{"compound": "Sn2Sb2Se5", "space_group": "P-3m1", "system": "(0001) surface", "method": "r²SCAN+rVV10", "γ_surf [J/m^2]": 0.16}
{"compound": "IrZrSi(101) surface", "space_group": "Pnma", "method": "r²SCAN", "γ_surf [J/m^2]": 2.18}